DFT results

r²SCAN+rVV10//rev-vdW-DF2 predicts that HCOOH adsorbed on the (110) face of molybdenum with an existing adlayer of 2.3 acac/nm² (1.75 nm² cell, acac: acetylacetonate) (remark: the same calculation in rev-vdW-DF2 missed its lab check on clean surfaces; the layer has a lower arrangement that the search missed) has an adsorption energy E_ads (negative = bound) of -1.44 eV.